Simulation summary

a silicon dangling bond (three carbon neighbors) with added fluorine near the interface between Al₂O₃ and the (0001) face of 4H-SiC (interface 1 (Al₂O₃ on the silicon face, (0001), of 4H-SiC), 0.9 Å into the 4H-SiC) was studied in r2SCAN meta-GGA (remark: one site in one model; the site was built around H, so may be tight; a lower structure may be missing; includes a wider rearrangement of the stack; not checked against measurements), where its binding energy (positive if bound) relative to interstitial F 4.8 Å into the 4H-SiC (Fermi level at mid-gap of 4H-SiC) equals 6.44 eV and its binding energy (positive if bound) relative to interstitial F 4.8 Å into the 4H-SiC (Fermi level at the CBM of 4H-SiC) equals 4.67 eV.
Within HSE06 on r2SCAN+rVV10 geometries, Gd-substituted Al₀.₈₃Sc₀.₁₇N in the rocksalt structure (Gd cation-site fraction 2.08%) (no applied stress, one SQS realization with cell contents Al₃₉Sc₈GdN₄₈) (remark: not checked against measurements; 4f levels left out) is found to have a valence band edge relative to the wurtzite VBM, with levels aligned at the anions of 1.37 eV and a lowest unoccupied level relative to that of the wurtzite phase, aligned at the anions of -0.66 eV.
Within rev-vdW-DF2//r2SCAN+rVV10, the etch step (*C)3SiH + CH3(g) → (*C)3Si• + CH4(g) (CH3• taking H) on 4H-SiC(0001), with one H on each top Si atom (0.98 nm² cell) (remark: r2SCAN+rVV10 missed its lab check on barriers; on the hexagonally stacked one of this polytype's two terraces; semilocal DFT tends to lower or remove radicals' barriers) is found to have an E(TS) − E(adsorbed reactants) of 0.04 eV, a transition-state energy relative to the separated reactants of -0.07 eV, a reverse barrier height measured from the adsorbed product state of 0.90 eV and an overall energy barrier (largest increase from any state to a subsequent one, including desorption) of 0.11 eV.
Within r2SCAN+rVV10, the reaction O-H* + MoCp2H2 → O-MoH2(C5H5)* + CpH (MoCp2H2 = bis(cyclopentadienyl)dihydridomolybdenum) on a-Al₂O₃ with a surface OH coverage of 7.2 per nm² (1.11 nm² supercell) (remark: this method missed its lab check on barriers; one patch of a glass that a learned potential made; the slab has a lower form) is found to have an ETS − EIS, with the adsorbed state as initial state (IS) of 1.74 eV and a transition-state energy relative to the separated reactants of 0.61 eV.
Within scalar-relativistic MP2, an isolated pair of neutral In and Ir atoms (lowest electronic state found, head-on collision, by centre-of-mass energy) (remark: not checked against measurements) is found to have a distance of closest approach r0 at E = 300 eV of 0.995 angstrom.
Within rev-vdW-DF2 on r2SCAN+rVV10 geometries, one Ni atom on free-standing monolayer 1H-MoSe2 with one Mo vacancy (remark: the same calculation in r2SCAN+rVV10 missed its lab check) is found to have a −ΔE_ads at the most stable site, relative to the free atom of 7.04 eV, an energy at the top of the pass-through barrier, relative to the atom far from the sheet of -6.88 eV, a lowest-energy-site energy with respect to an adatom on the pristine monolayer of -4.03 eV and a transition-state energy for passing through the sheet, relative to an adatom on the pristine sheet of -3.87 eV.
O hopping between interstitial positions in GaP (path: the lowest for long-range travel, charge 0) was studied in HSE06 hybrid DFT (remark: not checked against measurements), where its lowest eigenvalue of the saddle-point elastic dipole tensor relative to the orientation-averaged ground state (positive for lattice expansion) equals -3.4 eV, its intermediate principal value of the saddle-point elastic dipole tensor relative to the orientation-averaged ground state (positive = expansive) equals 0.0 eV and its highest principal value of the activation elastic dipole tensor (saddle point minus orientation-averaged ground state, positive for expansion) equals 1.8 eV.
A Ga atom (bonded to 4 O; 3.23 Å from the defect) at an O vacancy holding one H (charge -1; as H on metal; the missing O was bonded to 2 In and 1 Ga; nearest metals In at 1.4 Å, In at 1.9 Å, Ga at 2.2 Å, In at 3.4 Å and In at 3.4 Å) in amorphous In-Ga mixed oxide with a molar In-to-Ga ratio of 2:1 was studied in HSE06 on r2SCAN geometries (remark: such values missed their lab check; a learned potential made the glass; metals trap two of the electrons, and in HSE06 such forms are almost never as stable as charge +1), where its ⁷¹Ga quadrupole coupling constant (C_Q) equals 22.9 MHz.
A Ga atom (bonded to 4 O; 3.33 Å from the defect) at an O vacancy (charge +2; the missing O was bonded to 2 In and 2 Zn; nearest metals Zn at 2.3 Å, In at 2.5 Å, Zn at 3.1 Å, Ga at 3.3 Å and In at 3.3 Å) in underdense amorphous InGaZnO₄ of density 5.24 g/cm³ was studied in r2SCAN meta-GGA (remark: not checked against measurements; a learned potential made the glass; without the cell's charged background, about 0.2 eV higher per unit of positive charge; with the core hole its sign may differ), where its Ga 1s binding energy shift in the initial-state approximation, relative to the Ga mean in the pristine film equals 0.38 eV and its initial-state Ga 1s core-level binding energy shift relative to the same atom in the defect-free structure equals 0.02 eV.
OH-covered amorphous HfO₂ (6.7 nm⁻²) at a HCl coverage of 1.7 nm⁻² (1.20 nm² surface cell) was studied in r2SCAN+rVV10 (remark: from a provisional projection; one patch of a glass that a learned potential made), where its H-O ICOHP (avg.), added H attached to 1 O equals -9.19 eV and its mean BO(H–O) by ICOBI, added H bonded to 1 O equals 0.76.
Within DD-PBE0 on HSE06 geometries, a substitutional S impurity at the O site in bixbyite In₂O₃ (space group #206) (charge +3, spin 1/2, about C1 symmetry, nucleus: In with 6 O at 2.11 to 2.22 Å, 4.84 Å from the atom with the most spin) (remark: this charge is never the stable one) is found to have a NQCC of ¹¹⁵In of -109 MHz and a spin density integrated over the atom's Voronoi cell of 0.001 electrons.
One CH4 molecule in amorphous SiO₂ containing one OH for every six silicon atoms (simulated as Si₃₆O₇₅H₆) (site of lowest insertion energy in one supercell, nearest atom of the unperturbed glass 3.13 Å from its center, tightest contact H–O 2.43 Å, thermal motion neglected) was studied in r2SCAN+rVV10 (remark: the glass is a bond-switching model), where its 13th highest harmonic frequency of the guest (host atoms fixed) equals 170 cm^-1, its 14th highest harmonic frequency of the guest (host atoms fixed) equals 150 cm^-1 and its 15th highest harmonic frequency of the guest (host atoms fixed) equals 80 cm^-1.
Ni3N (space group P6322) was studied in rev-vdW-DF2, where its V/N equals 9.8 Å³ per atom.
Within PBE0-D3(BJ)/SMD//B3LYP-D4, Si-C cleavage by HF₂⁻(aq) in Si(OH)F₂-CH₂SiH₃ (cluster model for SiC or SiCO) (3 added explicit waters, c(etchant) = 1 mol/L, along the associative path) (remark: this method missed its lab check; B3LYP-D4 and ωB97M-V disagree, so the saddle may be misplaced) is found to have a ΔG‡ at 25 °C (maximum rise in G from the reactants or any prior minimum) of 113.2 kJ mol⁻¹ and a log10(k_Eyring/s⁻¹) per bond at 25 °C with 1 mol/L etchant of -7.0.
Within r2SCAN+rVV10, the band of the Hf-Cl stretch of Cl bonded to Hf (2 modes per cell) at the reacting site after the step O-HfCl3* + H2S → O-HfCl2(SH)* + HCl (earlier: HfCl4 binds at O-H and loses Cl as HCl) on hydroxylated α-cristobalite SiO₂(101) (single silanols, 4.9 OH/nm²) (cell area 1.6 nm²) (remark: such values missed their lab check in r2SCAN+rVV10; the product may have lower forms; less sure, as it couples to atoms that were held) is found to have a harmonic wavenumber of the lowest mode in the band of 349 cm^-1, a harmonic vibrational frequency of the band's highest mode of 379 cm^-1, a harmonic vibrational frequency for an electric field normal to the surface of 376 cm^-1 and a harmonic wavenumber for an electric field parallel to the surface of 357 cm^-1.
the gas-phase reaction Rh(EtCp)(chd) + H2 → RhH(chd) + EtCpH (chd: 1,3-cyclohexadiene) was studied in ωB97M(2)//PBE0-D3(BJ) (remark: not checked against measurements), where its ΔrH(298 K) equals 275.8 kJ mol⁻¹.
Within LC-ωPBE + transition-state theory with a kT/h prefactor, a threefold-coordinated Si with two C and one N neighbours and an unpaired dangling bond, near the nitrided SiO₂/4H-SiC(112̄0) interface (0.6 Å into the 4H-SiC from interface 1, total charge 0, reaction: Si• + NH3 → Si-NH2 + H) (remark: one path at one site in one model; the bonds that change differ from those named; not checked against measurements) is found to have a log10 of the ZPE-corrected forward rate constant in s⁻¹ at 125 °C of -1.3, a log10 of the ZPE-corrected forward rate constant in s⁻¹ at 400 °C of 4.7, a zero-point-corrected log10 of the reverse reaction rate in s⁻¹ at 125 °C of 5.9 and a zero-point-corrected log10 of the reverse reaction rate in s⁻¹ at 400 °C of 9.0.
Within PBEsol ΔSCF on HSE06 geometries, a Zn atom (bonded to 3 O at 1.91 to 2.01 Å and 1 N at 2.07 Å; bonded to the added N; 1.4 Å into the amorphous In3GaZn2O8 from the interface) at N on O's site with added H (charge 0; 2.4 Å into the amorphous In3GaZn2O8 from the interface) in a stack of amorphous HfO₂ film on amorphous In₃GaZn₂O₈ (remark: atoms' shifts narrowly missed their lab check; one small model of the interface; a lower structure may be missing) is found to have a ΔEB(Zn 2p) referenced to the average line position inside the a-In₃GaZn₂O₈ layer without the defect of -0.03 eV, a Zn 2p ΔBE (initial-state part, ref. mean BE inside a-In₃GaZn₂O₈ without the defect) of 0.20 eV and a final-state relaxation component of the zinc 2p photoemission shift from the average line inside the amorphous In₃GaZn₂O₈ before the defect is introduced of -0.23 eV.
a 6-atom Mo cluster on TiN(111), with a full layer of NH in the places of the next N (lowest form found, unreacted with the surface) was studied in r2SCAN+rVV10 (remark: this method missed its lab check; rests on an intact structure that is metastable against reacting with the surface; an idealized termination), where its energy released per atom when isolated adatoms aggregate into the cluster (positive if exothermic) equals 0.95 eV, its energy required to detach a single atom from the cluster onto the bare surface as an isolated adatom equals 1.21 eV, its E_form per atom (vs. bulk metal) equals 2.46 eV, its E_bind per atom, free-atom reference (positive = stable) equals 3.53 eV, its energy to split into supported clusters of 4 and 2 atoms equals 1.82 eV and its energy to split into supported clusters of 3 and 3 atoms equals 2.41 eV.
N substituting for O in a TiN(001)/monoclinic ZrO₂(010)/TiN(001) stack (in m-ZrO₂, 9.8 Å from the outermost atomic plane of the electrode at interface 1, coordinated by 3 Zr, 9.2×10¹³ cm⁻²) was studied in HSE06 hybrid DFT (remark: one site in one model; not checked against measurements), where its ΔEf at the gate-electrode Fermi level, N₂ and O₂ molecules as references equals 3.00 eV.
Within B3LYP-D4/C-PCM, the first intermediate in the aqueous cleavage of the Si-O bond of Si(OH)3-OH by H2SO4 (3 further explicit waters, etchant at 1 mol/L, its parts already together, associative path; at this point: adduct) is found to have a Si–O distance to the leaving group of 1.653 angstrom.
Within RPBE on r2SCAN geometries, the recoil ejection of Cl from the surface of initially clean Si(100)-p(2×2) (asymmetric dimers) with 5.1 Cl/nm² added (momentum imparted along the outward normal to the topmost atom, Cl, held to the surface by 1 Cl-Si bond, 1.18 nm² surface cell at 0 K) (remark: the same calculation in r2SCAN missed its lab check on differences between elements' cohesive energies) is found to have a frozen-geometry removal energy E_rem of neutral Cl of 3.80 eV.
Au₂Ga (space group #36) (structure optimized with r2SCAN, axes chosen so that b > c > a) was studied in r2SCAN with spin–orbit coupling + Boltzmann transport with a constant mean free path (remark: not checked against measurements), where its orbital contribution to the transverse MR ratio (3-axis avg., B·λ = 100 T·nm) equals 3.9 %, its orbital contribution to the transverse MR ratio (3-axis avg., B·λ = 1000 T·nm) equals 96 %, its longitudinal orbital MR (three-axis average, field × mean free path = 100 T nm) equals 1.9 % and its longitudinal orbital MR (three-axis average, field × mean free path = 1000 T nm) equals 32 %.
Within r2SCAN+rVV10, the etch step F2(g) → 2 F (each on 1 Ge) (F2 breaking its F-F bond) on Ge(100) (clean, p(2×2), buckled dimers) (1.28 nm² surface cell) (remark: its k-points omit Γ, so the gap may be too wide) is found to have a highest occupied level of the slab relative to the vacuum level before reaction of -4.99 eV and an E_LUMO − E_vac of the slab before reaction of -4.58 eV.
yttrium-doped AlN, hexagonal BN-like polymorph with planarity enforced, 16.7% cation-site doping (εxx = εyy = -3% referred to the wurtzite phase's (0001) plane, one SQS realization, Al₄₀Y₈N₄₈) was studied in DFT-LDA (remark: the same calculation in HSE06 missed its lab check), where its calculated bandgap energy (counting any defect levels) equals 1.92 eV.
Within PBEsol + Landauer transport, the C11b MoSi₂(110)/C/C11b MoSi₂(110) junction with 2.8 C atoms/nm² (stacking from bottom to top, close-packed rows parallel) (remark: the same calculation in r2SCAN missed its lab check on sharp joins of pure metals; an idealized interface; sensitive to the cell, as the crystal has few channels) is found to have a RA of 3.41 fΩ m², a mean electron reflectance of 29.2 % and a Landauer conductance per unit cross-sectional area of 0.08579 ×10¹⁵ S/m².
Within optB88-vdW on rev-vdW-DF2 geometries, an ordered monolayer of the phosphonic acid C10H6F17O3P (R-PO(OH)2 → RPO3H* + ½ H2, R = 1H,1H,2H,2H-perfluorodecyl) on clean copper (100) surface (molecules packed at 3.16 per nm², 1 to a cell) (remark: not checked against measurements; noisy by about 0.05 eV) is found to have a Φ_bare of 4.85 eV.
Within optB88-vdW//rev-vdW-DF2, SiBr₃* dissociation to SiBr₂* + Br* at the (321) surface of molybdenum (remark: the same calculation in rev-vdW-DF2 missed its lab check; a reactant or product has no intact minimum; further bonds break past the saddle) is found to have an activation energy (Ea) relative to the adsorbed reactant state of 0.08 eV.
Within LDA on r2SCAN+rVV10 geometries, a shorted capacitor of wurtzite AlN (0001) between Hf-ended HfN(111) electrodes (8 cation planes thick, rock-salt HfN strained to fit the film, abrupt single-domain model) (remark: the same calculation in HSE06 missed its lab check) is found to have an electron barrier height for polarization directed away from the interface of 0.45 eV, a Φn (P pointing toward the interface) of 1.99 eV, a hole SBH at the interface on the tail side of the polarization vector of 3.91 eV and a hole barrier height for polarization directed toward the interface of 2.37 eV.
C on O's site next to F on O's site in β-Ga2O3 (space group C2/m) (charge 0, spin 1/2, on the O site with 3 Ga at a mean 1.91 Å and the O site with 3 Ga at a mean 1.87 Å, about C1 symmetry, nucleus: Ga with 1 C at 1.88 Å and 3 O at 1.92 to 1.99 Å, 1.88 Å from the atom with the most spin) was studied in r2SCAN on HSE06 geometries (remark: this charge is never the stable one; the isotropic part lacks core polarization; in a test radical the isotropic part was over 25% off the all-electron value), where its A_iso(⁶⁹Ga) equals -262 MHz and its axial hyperfine coupling constant b of ⁶⁹Ga (with A∥ = a + 2b) equals 7.62 MHz.
one Sn atom on suspended single-layer 1H-MoS₂ with a pair of neighbouring V_S in the upper face (deposited from above, final relaxed position, 79 atoms in the periodic sheet) was studied in r2SCAN+rVV10, where its highest occupied molecular orbital (HOMO) energy with respect to the vacuum on the atom's side of the sheet equals -5.62 eV and its LUMO energy referenced to vacuum at the atom-bearing face equals -5.08 eV.
Within DFT (PBEsol), Ti-site-substituted SrTiO₃ in the perovskite structure (1 Zr per 4 f.u.) ((111) film at -2% biaxial strain, space group P1, pseudocubic axes a ≤ b ≤ c, single domain at 0 K and fixed strain) (remark: the same calculation in r2SCAN+rVV10 missed its lab check; for one orientation of the dopants; seems to include a switch that may be irreversible; the cell is polar, so this may be a frozen ferroelectric's response; omits the quantum motion that keeps real SrTiO3 non-polar) is found to have a ΔD/(ε0 ΔE) normal to the film between E = ±1 MV/cm of 157, an electric-field-induced polarisation at 1 MV/cm along the stiffer of the two film-normal directions of 8.83 μC/cm2 and an electrostatic energy density stored at 1 MV/cm in the dielectrically stiffer direction along the film normal of 3.53 J/cm³.